Crystal	Symmetry	Theory	Energy of mixing ΔE_mix (reference states: CaMn2O8 and CaRe2O8, both in space group P-3m1) [meV atom⁻¹]
Ca2MnRe3O16	Cm	r2SCAN+rVV10	1.211